Relaxed structures from a DFT study of interstitial O near the interface of amorphous HfO2 on amorphous In2O3

They can include metastable forms and reference structures, such as a clean host or a free molecule. Learned potentials proposed many of the starting structures, and made any amorphous part.

A periodic cell (Hf40In52O159), relaxed in r2SCAN:
251
Lattice="11 0 0 0 11 0 0 0 26.2338" pbc="T T T"
Hf 7.71 8.147 0.202
Hf 5.601 5.472 0.306
O 9.515 7.177 0.275
O 5.821 9.489 0.269
O 10.953 4.578 0.381
In 1.798 5.675 0.501
O 3.897 6.431 0.505
O 1.028 0.844 0.582
In 9.81 0.243 0.663
O 7.694 0.906 0.762
O 2.677 3.682 0.987
O 2.763 9.676 1.129
In 5.685 0.362 1.403
In 0.709 2.921 1.415
In 4.294 8.286 1.36
O 3.735 1.285 1.598
O 6.482 7.18 1.599
O 8.648 9.388 1.634
O 9.857 2.007 1.927
In 10.72 8.322 1.867
In 7.872 2.885 2.041
O 1.49 7.198 2.027
O 5.566 4.609 2.092
In 2.081 0.159 2.461
O 6.056 2.025 2.663
In 4.164 3.082 2.68
O 0.917 4.703 2.878
O 0.182 10.155 3.042
O 8.155 4.71 3.154
O 5.581 10.187 3.229
O 1.294 1.946 3.305
In 7.477 9.263 3.3
O 4.279 7.469 3.365
In 6.302 6.042 3.451
In 10.1 5.372 3.59
In 2.347 6.427 3.723
O 9.968 7.475 3.689
In 10.226 1.489 3.976
O 8.193 2.02 4.095
O 3.459 4.532 4.117
O 7.082 7.66 4.444
O 2.64 10.579 4.511
In 6.285 0.963 4.61
O 4.285 2.027 4.648
In 1.558 3.597 4.629
In 4.217 9.06 4.821
O 10.377 3.471 4.882
O 7.88 10.467 4.932
In 0.747 9.594 5.019
O 2.214 8.053 5.178
In 8.096 3.739 5.324
O 6.301 5.091 5.398
O 1.234 5.612 5.472
In 8.854 7.577 5.581
O 10.677 0.475 5.713
O 9.158 5.558 5.653
In 4.737 3.726 5.815
O 5.056 10.702 6.127
In 3.176 0.885 6.152
O 6.637 2.451 6.226
O 1.801 2.569 6.422
O 10.306 8.884 6.441
O 4.547 7.954 6.642
In 8.949 10.562 6.685
In 10.732 4.843 6.826
In 2.568 6.746 6.882
O 4.064 5.23 7.133
In 5.905 6.353 7.237
O 7.526 7.901 7.153
O 4.178 2.371 7.489
In 0.299 1.616 7.569
O 9.767 3.14 7.644
O 1.845 10.92 7.618
In 5.65 9.407 7.881
In 6.006 1.46 7.967
O 1.464 5.023 8.052
O 7.365 10.8 8.068
O 10.068 0.128 8.427
O 1.523 7.719 8.374
In 2.913 3.667 8.538
O 9.787 5.997 8.456
In 0.385 9.415 8.546
O 7.154 5.171 8.637
O 4.681 10.998 9.015
In 8.152 7.232 9.062
O 5.901 7.712 9.092
O 1.511 2.168 9.373
In 8.988 3.99 9.414
In 0.604 6.195 9.518
In 2.693 0.365 9.624
O 9.604 8.79 9.6
O 6.563 2.301 9.741
O 4.017 4.611 9.949
In 8.549 10.892 10.037
In 6.035 4.351 10.275
O 1.376 9.96 10.399
O 10.737 4.534 10.499
O 9.366 1.903 10.612
O 6.618 10.044 10.824
In 5.527 0.915 11.073
In 0.354 2.643 11.15
O 7.928 7.378 11.171
O 3.606 7.509 11.241
In 5.702 8.056 11.163
O 7.985 4.364 11.28
O 3.499 1.071 11.444
O 0.645 7.057 11.387
O 5.763 5.936 11.744
In 9.803 8.227 11.675
O 2.02 4.194 11.918
In 3.685 5.5 11.867
In 2.032 8.651 11.88
O 5.487 3.086 11.993
O 9.087 10.2 12.021
In 8.292 2.621 12.421
O 6.973 1.036 12.527
In 0.269 5.328 12.686
In 7.677 5.926 12.716
O 0.894 1.421 12.833
In 2.888 2.367 13.045
O 4.629 3.639 13.041
O 10.268 3.562 12.975
O 5.886 8.631 13.227
O 0.247 8.979 13.199
O 9.584 6.745 13.278
In 7.282 10.162 13.274
In 10.397 10.873 13.484
O 3.143 9.068 13.589
O 9.238 1.528 14.062
O 7.223 3.535 14.173
O 4.062 5.995 14.151
O 1.655 3.744 14.415
O 0.889 6.33 14.484
O 3.651 1.076 14.593
O 6.825 6.071 14.609
Hf 0.101 2.567 14.69
Hf 4.55 8.084 14.739
O 8.901 9.312 14.767
In 2.256 10.464 14.826
Hf 5.497 4.409 14.873
Hf 10.527 7.815 14.927
O 6.925 0.34 15.191
O 0.487 0.48 15.23
Hf 2.457 5.444 15.477
Hf 7.94 2.229 15.613
O 9.68 3.641 15.672
O 1.123 8.767 15.687
O 3.694 3.879 15.925
O 6.167 8.413 15.899
O 3.87 9.76 16.061
Hf 4.948 0.648 16.164
O 9.331 6.541 16.223
O 5.934 2.629 16.273
O 3.33 7.176 16.272
Hf 7.233 6.889 16.472
O 9.136 0.938 16.643
Hf 8.171 10.156 16.57
O 0.873 2.413 16.688
O 5.77 5.404 16.722
O 10.171 9.723 17.179
Hf 9.426 4.739 17.294
O 1.75 5.053 17.331
Hf 2.277 8.528 17.334
Hf 0.079 0.683 17.478
O 8.053 3.26 17.506
O 6.246 10.706 17.484
O 3.707 1.203 17.627
Hf 2.577 3.092 17.632
O 7.991 8.403 17.739
O 1.667 10.436 17.807
Hf 6.27 4.013 18.027
O 0.683 7.486 18.121
O 7.703 5.655 18.254
O 4.414 3.485 18.548
O 10.628 4.459 18.8
Hf 10.003 8.629 18.865
O 8.407 10.444 18.894
O 1.512 1.627 19.009
O 10.081 1.561 19.093
Hf 6.554 9.692 19.139
O 3.194 9.007 19.169
Hf 1.228 5.821 19.346
O 5.873 7.822 19.334
Hf 2.952 0.141 19.354
O 2.131 3.876 19.608
O 3.174 6.224 19.585
O 9.061 7.213 19.941
O 4.963 10.719 19.927
Hf 0.249 2.92 20.138
O 6.164 4.475 20.094
Hf 7.171 6.413 20.22
O 10.535 9.937 20.271
Hf 8.919 0.628 20.464
Hf 4.097 3.682 20.511
Hf 4.039 7.66 20.485
O 7.197 1.818 20.622
O 0.51 7.445 20.611
O 3.698 1.716 20.778
O 7.144 10.25 21.109
O 0.312 4.924 21.177
O 1.974 10.735 21.214
O 8.448 5.142 21.312
O 9.578 2.513 21.379
Hf 5.615 0.792 21.548
O 5.494 6.664 21.498
Hf 0.877 9.099 21.731
Hf 9.92 6.538 21.833
Hf 7.462 3.504 21.854
O 1.098 2.465 21.992
O 3.197 4.72 21.98
O 7.803 7.606 22.014
O 2.808 8.058 22.029
O 5.376 2.873 22.169
O 9.314 0.132 22.404
O 10.027 8.533 22.637
O 4.264 10.94 22.75
Hf 2.468 1.06 22.82
Hf 8.044 9.562 22.891
Hf 1.328 4.448 23.007
O 6.469 4.798 23.212
O 0.683 6.479 23.181
Hf 10.23 1.788 23.308
Hf 6.472 6.82 23.371
O 6.789 0.339 23.561
O 8.214 2.811 23.558
Hf 4.449 4.39 23.606
O 6.158 8.845 23.663
O 0.81 0.597 23.826
O 2.993 2.82 23.811
O 1.179 9.047 23.812
O 9.251 6.284 23.898
O 10.767 3.659 23.997
O 4.555 6.435 23.953
Hf 2.632 7.314 23.994
O 2.492 5.229 24.512
Hf 5.026 10.316 24.553
Hf 10.475 7.88 24.677
O 8.588 9.018 24.799
O 3.126 0.428 24.876
O 3.53 8.908 24.935
O 9.356 1.145 25.056
Hf 7.416 1.769 25.115
In 9.373 4.723 25.291
O 6.909 6.558 25.396
O 4.965 3.877 25.503
O 5.461 1.143 25.602
O 1.277 7.383 25.593
Hf 1.775 10.087 25.563
In 3.514 2.25 25.873
O 7.788 3.64 26.208
O 10.869 9.507 26.231

A periodic cell (Hf40In52O159), relaxed in r2SCAN:
251
Lattice="11 0 0 0 11 0 0 0 26.2338" pbc="T T T"
O 10.891 9.501 0.019
Hf 7.722 8.163 0.201
O 5.857 9.483 0.241
Hf 5.582 5.497 0.331
O 9.528 7.153 0.251
O 0.003 4.599 0.424
O 3.903 6.478 0.535
In 9.846 0.249 0.607
O 1.082 0.833 0.574
In 1.817 5.727 0.571
O 7.74 0.89 0.735
O 2.729 3.699 0.996
O 2.814 9.67 1.123
In 5.738 0.357 1.376
In 0.779 2.929 1.426
In 4.361 8.31 1.438
O 3.786 1.28 1.586
O 6.52 7.215 1.663
O 8.679 9.351 1.659
O 9.924 1.997 1.865
In 10.716 8.338 1.913
In 7.941 2.86 2.04
O 5.571 4.624 2.11
O 1.492 7.249 2.098
In 2.137 0.146 2.452
O 6.1 2.032 2.628
In 4.183 3.073 2.698
O 1.023 4.757 2.918
O 8.236 4.688 3.107
O 0.206 10.188 3.098
O 5.637 10.138 3.178
O 1.391 1.951 3.292
In 7.495 9.133 3.316
O 4.261 7.467 3.401
In 6.469 5.933 3.475
In 10.156 5.331 3.632
O 9.96 7.442 3.722
In 2.354 6.423 3.796
In 10.303 1.381 3.88
O 8.263 1.927 4.051
O 3.496 4.496 4.195
In 6.35 0.91 4.527
O 7.118 7.57 4.528
O 2.705 10.528 4.478
O 4.354 1.973 4.628
O 10.415 3.385 4.713
In 1.556 3.596 4.687
In 4.245 9.002 4.857
O 7.894 10.377 4.933
In 0.824 9.598 5.085
O 2.241 8.022 5.291
O 6.415 4.983 5.431
In 8.316 3.555 5.45
O 1.248 5.57 5.593
O 10.708 0.455 5.686
O 9.252 5.469 5.712
In 8.923 7.494 5.654
In 4.807 3.678 5.807
In 3.22 0.844 6.101
O 5.126 10.638 6.111
O 6.714 2.349 6.169
O 1.846 2.535 6.452
O 10.349 8.858 6.466
O 4.62 7.84 6.639
In 8.994 10.54 6.648
In 2.626 6.691 7
In 10.748 4.941 7.1
In 6.013 6.25 7.198
O 7.568 7.81 7.218
O 4.173 5.128 7.265
O 4.241 2.286 7.442
O 9.64 3.063 7.389
In 0.326 1.547 7.519
O 1.868 10.827 7.488
In 6.028 1.291 7.796
In 5.76 9.243 7.837
O 7.412 10.696 8.071
O 1.598 5.001 8.159
O 10.123 0.053 8.392
O 10.103 6.511 8.37
In 2.978 3.547 8.521
O 7.25 5.068 8.646
O 1.715 7.672 8.585
In 0.249 9.117 8.574
O 4.683 10.851 8.884
In 8.229 7.098 9.141
O 5.928 7.587 9.134
O 1.543 2.077 9.34
In 8.708 3.421 9.306
In 2.592 0.171 9.476
O 6.689 2.247 9.549
O 9.471 8.837 9.728
In 0.748 6.038 9.763
O 10.498 4.285 9.854
In 8.62 10.806 10.01
O 4.024 3.96 10.26
In 6.025 4.287 10.254
O 1.235 9.9 10.398
O 9.392 1.778 10.641
In 5.523 0.661 10.711
O 6.671 9.955 10.87
In 0.439 2.895 11.061
O 7.878 7.294 11.239
In 5.653 7.928 11.184
O 3.523 0.656 11.287
O 7.89 4.266 11.258
O 3.542 7.399 11.271
O 1.633 4.785 11.484
O 0.441 7.176 11.467
O 5.707 5.792 11.736
In 9.668 8.271 11.842
In 1.987 8.623 11.872
In 3.618 5.386 11.96
O 9.014 10.303 12.101
O 6.983 1.125 12.41
O 5.748 1.995 12.358
In 8.428 2.674 12.43
O 1.084 1.655 12.743
In 3.339 1.981 12.837
O 10.297 3.699 12.821
In 7.66 5.83 12.761
In 0.243 5.554 13.003
In 10.568 0.079 13.235
O 4.204 3.771 13.227
O 5.796 8.629 13.195
O 0.188 9.102 13.306
In 7.212 10.132 13.293
O 9.494 6.786 13.422
O 3.098 9.095 13.571
O 9.327 1.604 14.011
O 7.202 3.525 14.119
O 3.998 6.134 14.216
O 1.468 4.154 14.312
O 3.689 1.005 14.607
Hf 0.185 2.702 14.605
O 6.731 6.035 14.593
O 0.821 6.602 14.739
O 8.689 9.252 14.718
Hf 5.357 4.36 14.809
Hf 4.491 8.126 14.761
In 2.246 10.47 14.849
O 6.895 0.381 15.11
O 0.514 0.588 15.121
Hf 10.456 8.096 15.151
Hf 7.951 2.259 15.578
O 9.691 3.673 15.624
Hf 2.414 5.578 15.553
O 1.197 8.914 15.772
O 6.155 8.455 15.859
O 3.574 3.92 15.968
O 3.853 9.801 16.121
Hf 4.928 0.664 16.214
O 5.899 2.651 16.225
O 9.258 6.58 16.282
Hf 7.164 6.876 16.437
O 3.337 7.246 16.38
Hf 8.081 10.126 16.497
O 9.128 0.886 16.581
O 0.901 2.484 16.608
O 5.697 5.4 16.703
O 10.055 9.463 16.913
Hf 9.414 4.775 17.272
Hf 0.081 0.799 17.396
O 8.037 3.281 17.437
O 1.703 5.113 17.389
Hf 2.272 8.583 17.425
O 6.263 10.768 17.476
O 3.657 1.224 17.629
Hf 2.566 3.182 17.659
O 7.847 8.415 17.761
O 1.518 10.472 17.914
Hf 6.245 4.031 17.994
O 7.656 5.656 18.235
O 0.651 7.546 18.155
O 4.406 3.482 18.562
O 10.596 4.487 18.802
Hf 9.91 8.663 18.808
O 8.475 10.427 18.822
O 10.083 1.59 19.038
O 1.498 1.728 18.965
Hf 6.57 9.717 19.128
O 3.182 9.097 19.234
Hf 2.924 0.21 19.384
Hf 1.199 5.871 19.382
O 5.845 7.879 19.38
O 2.134 3.945 19.649
O 3.142 6.321 19.571
O 9.077 7.214 19.899
O 4.977 10.785 19.897
Hf 0.241 2.966 20.137
O 6.149 4.498 20.078
Hf 7.159 6.431 20.203
O 10.495 9.923 20.256
Hf 8.947 0.629 20.431
Hf 4.098 3.706 20.53
Hf 4.037 7.702 20.521
O 7.213 1.825 20.595
O 0.526 7.443 20.68
O 3.666 1.744 20.796
O 7.187 10.264 21.062
O 0.288 4.941 21.199
O 1.929 10.787 21.216
O 9.586 2.517 21.343
O 8.433 5.165 21.295
Hf 5.63 0.809 21.538
O 5.497 6.669 21.51
Hf 0.856 9.13 21.736
Hf 7.459 3.515 21.829
Hf 9.907 6.558 21.844
O 1.094 2.501 22.003
O 3.202 4.752 21.993
O 7.814 7.623 21.985
O 5.382 2.881 22.149
O 2.8 8.089 22.057
O 9.334 0.147 22.376
O 10.025 8.55 22.647
O 4.266 10.946 22.726
Hf 2.475 1.085 22.828
Hf 8.058 9.58 22.882
Hf 1.322 4.469 23.032
O 6.474 4.797 23.21
O 0.646 6.476 23.239
Hf 10.24 1.814 23.284
Hf 6.514 6.815 23.375
O 6.795 0.34 23.516
O 8.215 2.79 23.509
Hf 4.452 4.419 23.622
O 6.179 8.846 23.638
O 0.816 0.622 23.822
O 3.006 2.84 23.823
O 1.173 9.059 23.823
O 9.197 6.305 23.89
O 10.756 3.682 24.018
O 4.583 6.453 23.973
Hf 2.647 7.329 24.011
O 2.511 5.249 24.52
Hf 5.045 10.319 24.528
Hf 10.49 7.889 24.685
O 8.601 9.04 24.802
O 3.147 0.437 24.868
O 3.55 8.926 24.911
O 9.368 1.141 25.015
Hf 7.444 1.793 25.1
In 9.413 4.791 25.347
O 6.898 6.573 25.427
O 4.992 3.898 25.515
O 5.495 1.147 25.577
O 1.306 7.41 25.616
Hf 1.808 10.084 25.574
In 3.551 2.252 25.877
O 7.852 3.622 26.194

A periodic cell (Hf40In52O159, charge +2), relaxed in r2SCAN:
251
Lattice="11 0 0 0 11 0 0 0 26.2338" pbc="T T T"
Hf 7.724 8.149 0.192
O 5.832 9.494 0.245
Hf 5.595 5.49 0.291
O 9.53 7.176 0.259
O 10.966 4.597 0.403
In 1.809 5.691 0.514
O 3.895 6.446 0.491
In 9.822 0.255 0.647
O 1.042 0.864 0.566
O 7.713 0.909 0.747
O 2.697 3.699 0.988
O 2.766 9.703 1.106
In 4.284 8.306 1.326
In 5.699 0.376 1.372
In 0.737 2.931 1.403
O 3.756 1.305 1.585
O 6.492 7.194 1.58
O 8.671 9.385 1.624
O 9.88 2.026 1.908
In 10.747 8.343 1.851
In 7.896 2.904 2.022
O 1.522 7.233 2.024
O 5.582 4.627 2.08
In 2.096 0.183 2.439
O 6.078 2.046 2.631
In 4.181 3.105 2.676
O 0.968 4.75 2.907
O 0.2 10.181 3.04
O 8.181 4.736 3.167
O 5.591 10.213 3.21
O 1.324 1.979 3.302
O 4.303 7.48 3.336
In 7.478 9.288 3.271
In 6.296 6.079 3.427
In 10.131 5.382 3.592
In 2.364 6.45 3.726
O 10.034 7.481 3.69
In 10.256 1.515 3.953
O 8.223 2.043 4.074
O 3.492 4.558 4.151
O 7.116 7.68 4.425
O 2.671 10.601 4.488
In 6.319 1.002 4.563
O 4.329 2.056 4.641
In 1.574 3.623 4.648
In 4.237 9.081 4.768
O 10.393 3.5 4.889
O 7.894 10.487 4.911
In 0.788 9.612 5.004
O 2.253 8.069 5.178
In 8.141 3.79 5.283
O 6.318 5.129 5.38
O 1.303 5.623 5.545
In 8.903 7.619 5.526
O 10.722 0.523 5.702
O 9.205 5.598 5.729
In 4.759 3.761 5.822
In 3.212 0.905 6.115
O 5.099 10.72 6.096
O 6.686 2.507 6.191
O 1.863 2.599 6.438
O 10.331 8.931 6.432
O 4.604 7.939 6.576
In 8.992 10.624 6.633
In 10.798 4.942 6.916
In 2.657 6.76 6.899
O 7.595 7.935 7.126
In 6.003 6.386 7.159
O 4.176 5.219 7.292
O 4.226 2.368 7.471
In 0.355 1.661 7.559
O 1.877 10.933 7.587
O 9.902 3.224 7.76
In 5.722 9.417 7.768
In 6.068 1.488 7.888
O 7.416 10.841 8.05
O 1.572 5.037 8.133
O 1.522 7.763 8.307
O 10.11 0.18 8.395
In 0.364 9.422 8.505
In 2.984 3.637 8.57
O 7.23 5.218 8.62
O 9.919 6.02 8.657
In 8.228 7.269 9.029
O 5.947 7.751 9.026
O 4.735 10.978 8.952
O 1.562 2.141 9.429
In 9.143 4.1 9.519
In 2.715 0.3 9.556
In 0.88 6.261 9.645
O 9.569 8.876 9.618
O 6.56 2.343 9.706
In 8.648 10.919 9.971
In 6.051 4.386 10.133
O 4.035 3.89 10.342
O 1.297 10.02 10.386
O 3.055 6.481 10.528
O 9.375 1.974 10.641
O 10.977 4.549 10.655
In 5.589 0.826 10.841
O 6.72 10.049 10.837
O 3.5 7.839 10.916
O 7.888 7.37 11.139
In 5.731 8.082 11.054
In 0.366 2.553 11.18
O 7.92 4.378 11.32
O 3.616 0.832 11.401
O 0.488 7.181 11.459
O 5.681 5.942 11.596
In 9.677 8.316 11.73
In 1.883 8.757 11.924
O 9.067 10.335 12.008
In 3.778 5.207 12.079
In 8.279 2.628 12.447
O 6.736 1.225 12.508
O 1.832 4.268 12.642
In 10.956 5.497 12.737
In 7.525 5.997 12.731
O 1.054 1.477 12.854
In 3.186 2.036 13.01
O 10.25 3.582 13.026
O 5.841 8.619 13.112
O 4.589 3.543 13.185
In 7.153 10.266 13.157
O 9.404 6.832 13.348
O 0.195 8.976 13.313
O 3.146 9.03 13.539
In 10.231 10.759 13.671
O 9.272 1.54 14.048
O 1.849 3.802 14.055
O 3.891 6.108 14.062
O 7.28 3.471 14.251
Hf 0.128 2.529 14.58
O 6.559 6.02 14.56
O 8.787 9.342 14.587
O 3.661 0.912 14.651
O 0.688 6.215 14.664
Hf 4.577 8.057 14.688
Hf 5.448 4.215 14.884
In 2.235 10.352 14.861
O 6.905 0.3 15.14
Hf 10.446 7.878 15.121
O 0.484 0.451 15.217
Hf 2.434 5.561 15.521
Hf 7.962 2.129 15.663
O 9.744 3.497 15.735
O 1.23 8.669 15.691
O 6.279 8.431 15.758
O 3.57 3.891 15.914
O 3.88 9.676 16.091
Hf 4.941 0.565 16.227
O 9.156 6.42 16.19
O 5.9 2.552 16.272
O 3.42 7.138 16.325
O 1.025 2.442 16.499
Hf 7.136 6.788 16.481
Hf 8.067 9.974 16.477
O 9.176 0.718 16.592
O 5.733 5.285 16.745
O 9.976 9.112 16.817
Hf 9.394 4.672 17.296
Hf 0.153 0.815 17.41
O 1.741 5.066 17.353
Hf 2.312 8.488 17.396
O 8.051 3.154 17.514
O 6.277 10.678 17.486
O 3.675 1.138 17.635
Hf 2.6 3.151 17.653
O 7.775 8.3 17.777
O 1.491 10.377 17.83
Hf 6.282 3.935 18.069
O 0.693 7.461 18.119
O 7.674 5.566 18.27
O 4.42 3.416 18.559
O 10.631 4.433 18.775
Hf 9.955 8.586 18.821
O 8.524 10.31 18.792
O 1.505 1.683 18.911
O 10.089 1.564 19.024
Hf 6.591 9.639 19.138
O 3.168 9.048 19.197
Hf 2.943 0.144 19.38
Hf 1.214 5.822 19.372
O 5.823 7.818 19.372
O 3.147 6.292 19.53
O 2.147 3.893 19.632
O 9.07 7.179 19.893
O 4.975 10.693 19.911
Hf 0.245 2.924 20.143
O 6.136 4.452 20.106
Hf 7.152 6.391 20.222
O 10.533 9.901 20.229
Hf 8.958 0.576 20.407
Hf 4.1 3.648 20.535
Hf 4.031 7.661 20.512
O 7.215 1.788 20.569
O 0.507 7.418 20.625
O 3.675 1.684 20.768
O 7.215 10.235 21.04
O 0.292 4.899 21.175
O 1.935 10.752 21.201
O 9.589 2.47 21.336
O 8.44 5.119 21.285
Hf 5.643 0.76 21.534
O 5.481 6.637 21.504
Hf 0.86 9.093 21.718
Hf 7.462 3.472 21.829
Hf 9.914 6.518 21.835
O 1.103 2.458 21.983
O 3.208 4.723 21.97
O 7.805 7.583 21.974
O 2.79 8.059 22.039
O 5.38 2.829 22.148
O 9.342 0.11 22.356
O 10.022 8.516 22.619
O 4.262 10.916 22.718
Hf 2.481 1.056 22.818
Hf 8.061 9.549 22.873
Hf 1.332 4.436 23.016
O 6.468 4.774 23.187
O 0.666 6.454 23.189
Hf 10.236 1.77 23.288
Hf 6.495 6.8 23.368
O 6.793 0.322 23.495
O 8.228 2.781 23.519
Hf 4.453 4.394 23.609
O 6.169 8.831 23.622
O 0.824 0.591 23.828
O 2.991 2.826 23.8
O 1.168 9.04 23.803
O 9.228 6.277 23.88
O 10.77 3.642 23.998
O 4.576 6.429 23.97
Hf 2.635 7.312 24.001
O 2.504 5.227 24.504
Hf 5.038 10.305 24.525
Hf 10.481 7.876 24.669
O 8.593 9.013 24.777
O 3.148 0.436 24.855
O 3.532 8.912 24.924
O 9.356 1.109 25.02
Hf 7.432 1.771 25.097
In 9.4 4.736 25.295
O 6.924 6.553 25.389
O 4.98 3.874 25.5
Hf 1.775 10.108 25.536
O 5.484 1.135 25.562
O 1.28 7.379 25.587
In 3.529 2.255 25.864
O 7.825 3.622 26.183
O 10.878 9.516 26.22

A periodic cell (Hf40In52O159), relaxed in r2SCAN:
251
Lattice="11 0 0 0 11 0 0 0 26.2338" pbc="T T T"
Hf 7.72 8.144 0.182
Hf 5.587 5.484 0.283
O 9.525 7.171 0.262
O 5.832 9.488 0.257
O 10.95 4.588 0.396
In 1.8 5.681 0.508
O 3.889 6.442 0.506
In 9.822 0.241 0.646
O 1.04 0.851 0.571
O 7.71 0.9 0.752
O 2.688 3.683 0.984
O 2.768 9.684 1.113
In 4.296 8.297 1.347
In 5.7 0.365 1.383
In 0.725 2.919 1.397
O 3.753 1.29 1.589
O 6.487 7.193 1.593
O 8.661 9.379 1.625
O 9.873 2.007 1.913
In 10.732 8.33 1.853
In 7.889 2.882 2.019
O 1.504 7.216 2.033
O 5.573 4.62 2.074
In 2.094 0.164 2.443
O 6.073 2.032 2.645
In 4.18 3.091 2.671
O 0.951 4.729 2.884
O 0.195 10.166 3.042
O 8.168 4.709 3.145
O 5.596 10.197 3.222
O 1.316 1.957 3.292
In 7.483 9.257 3.284
In 6.319 6.048 3.43
O 4.289 7.481 3.357
In 10.113 5.373 3.566
In 2.361 6.44 3.729
O 9.988 7.474 3.677
In 10.249 1.489 3.956
O 8.214 2.02 4.082
O 3.483 4.543 4.127
O 7.1 7.658 4.445
O 2.661 10.588 4.502
In 6.309 0.976 4.588
O 4.313 2.039 4.642
In 1.572 3.605 4.623
In 4.232 9.071 4.804
O 10.394 3.48 4.856
O 7.895 10.465 4.92
In 0.772 9.601 5.012
O 2.237 8.059 5.195
In 8.134 3.747 5.307
O 6.319 5.107 5.389
O 1.284 5.611 5.509
In 8.885 7.587 5.566
O 10.708 0.491 5.703
O 9.188 5.567 5.651
In 4.753 3.747 5.813
In 3.196 0.897 6.141
O 5.081 10.713 6.12
O 6.666 2.475 6.21
O 1.827 2.581 6.415
O 10.333 8.89 6.432
O 4.579 7.959 6.626
In 8.985 10.571 6.657
In 10.767 4.884 6.845
In 2.603 6.753 6.908
O 4.12 5.239 7.205
In 5.964 6.389 7.187
O 7.564 7.935 7.152
O 4.204 2.378 7.47
In 0.329 1.638 7.565
O 9.796 3.168 7.631
O 1.885 10.935 7.63
In 5.686 9.432 7.841
In 6.039 1.49 7.941
O 1.501 5.031 8.108
O 7.404 10.837 8.055
O 10.117 0.126 8.396
O 1.542 7.713 8.398
In 2.958 3.669 8.549
O 9.823 6.04 8.459
O 7.197 5.223 8.61
In 0.431 9.421 8.572
O 4.721 0.012 9.011
In 8.191 7.279 9.075
O 5.932 7.774 9.095
O 1.535 2.185 9.363
In 9.011 4.006 9.409
In 2.72 0.389 9.638
In 0.623 6.201 9.574
O 9.633 8.827 9.647
O 6.538 2.374 9.729
In 8.638 10.893 9.985
O 4.06 4.322 10.124
In 6.077 4.425 10.21
O 1.449 9.952 10.419
O 9.447 1.932 10.549
O 10.69 4.565 10.525
O 6.699 10.135 10.863
In 5.561 0.916 10.971
In 0.469 2.733 11.166
O 3.583 7.417 11.207
O 7.903 7.407 11.176
In 5.666 8.072 11.155
O 7.922 4.334 11.3
O 3.579 1.215 11.392
O 0.574 7.081 11.435
O 5.767 5.937 11.688
In 9.742 8.265 11.774
O 1.946 4.259 11.931
In 2.039 8.589 11.902
In 3.719 5.414 11.975
O 9.094 10.32 11.996
In 8.459 2.592 12.339
O 6.819 1.336 12.555
O 0.948 1.455 12.837
In 0.212 5.402 12.794
In 7.595 5.972 12.772
O 10.286 3.579 13.004
In 3.003 2.432 13.083
O 5.84 8.785 13.149
O 4.64 3.69 13.162
O 0.235 8.99 13.245
In 7.23 10.343 13.184
O 9.48 6.764 13.345
In 10.392 10.884 13.501
O 3.177 8.991 13.584
O 9.203 1.549 14.062
O 7.346 3.919 14.072
O 3.865 6.046 14.131
O 1.638 3.819 14.436
O 6.351 6.371 14.515
O 3.623 1.051 14.596
O 0.748 6.376 14.624
O 8.845 9.383 14.599
Hf 0.18 2.544 14.665
Hf 4.663 8.03 14.708
In 2.29 10.414 14.788
Hf 5.323 4.46 14.895
O 6.891 0.343 15.141
Hf 10.468 7.972 15.099
O 0.489 0.448 15.223
O 7.496 4.374 15.472
Hf 2.36 5.52 15.522
Hf 7.983 2.194 15.701
O 1.213 8.784 15.692
O 9.79 3.46 15.794
O 6.325 8.536 15.839
O 3.635 3.932 15.992
O 3.9 9.737 16.071
Hf 4.93 0.629 16.163
O 5.9 2.587 16.205
O 9.25 6.526 16.236
O 3.378 7.17 16.314
Hf 7.173 6.821 16.44
Hf 8.042 10.014 16.459
O 9.094 0.799 16.633
O 0.969 2.339 16.663
O 5.631 5.491 16.836
O 10.025 9.327 16.88
Hf 9.374 4.685 17.288
Hf 0.092 0.711 17.438
O 1.697 5.041 17.372
Hf 2.32 8.519 17.353
O 6.261 10.742 17.49
O 3.662 1.156 17.621
O 8.051 3.147 17.641
Hf 2.588 3.111 17.656
O 7.83 8.329 17.787
O 1.533 10.384 17.883
Hf 6.244 3.992 17.983
O 0.697 7.484 18.119
O 7.678 5.602 18.231
O 4.429 3.388 18.569
O 10.593 4.441 18.799
Hf 9.933 8.595 18.793
O 8.493 10.343 18.832
O 1.505 1.636 19.009
O 10.085 1.539 19.058
Hf 6.573 9.677 19.119
O 3.196 9.017 19.194
Hf 1.209 5.814 19.345
Hf 2.936 0.141 19.362
O 5.842 7.84 19.395
O 2.135 3.876 19.627
O 3.161 6.225 19.573
O 9.094 7.154 19.895
O 4.968 10.728 19.906
Hf 0.239 2.913 20.13
O 6.153 4.458 20.066
Hf 7.163 6.389 20.178
O 10.529 9.876 20.227
Hf 8.938 0.586 20.426
Hf 4.102 3.669 20.519
Hf 4.034 7.637 20.499
O 7.214 1.784 20.613
O 0.535 7.395 20.643
O 3.676 1.7 20.799
O 7.179 10.239 21.063
O 0.294 4.895 21.189
O 1.954 10.728 21.219
O 8.426 5.133 21.302
O 9.582 2.481 21.353
Hf 5.618 0.777 21.52
O 5.493 6.604 21.502
Hf 0.863 9.079 21.706
Hf 7.463 3.478 21.829
Hf 9.919 6.514 21.819
O 1.089 2.448 21.999
O 3.197 4.713 21.986
O 7.805 7.601 21.966
O 2.81 8.042 22.046
O 5.381 2.858 22.145
O 9.342 0.103 22.369
O 10.027 8.508 22.622
O 4.274 10.918 22.734
Hf 2.478 1.047 22.81
Hf 8.054 9.542 22.867
Hf 1.327 4.431 23.012
O 6.48 4.76 23.225
O 0.658 6.447 23.211
Hf 10.242 1.767 23.285
Hf 6.506 6.785 23.345
O 6.804 0.309 23.538
O 8.226 2.776 23.526
Hf 4.455 4.384 23.604
O 6.173 8.815 23.645
O 0.825 0.583 23.835
O 2.998 2.811 23.808
O 1.173 9.028 23.801
O 9.213 6.274 23.879
O 10.768 3.635 24.007
O 4.582 6.418 23.975
Hf 2.643 7.302 23.997
O 2.499 5.22 24.514
Hf 5.043 10.298 24.531
Hf 10.483 7.862 24.661
O 8.6 9.01 24.78
O 3.147 0.418 24.864
O 3.537 8.899 24.927
O 9.364 1.114 25.031
Hf 7.433 1.751 25.09
In 9.383 4.719 25.28
O 6.917 6.552 25.392
O 4.966 3.87 25.507
Hf 1.778 10.086 25.533
O 5.479 1.132 25.579
O 1.284 7.382 25.594
In 3.524 2.241 25.863
O 7.814 3.615 26.186
O 10.879 9.506 26.225
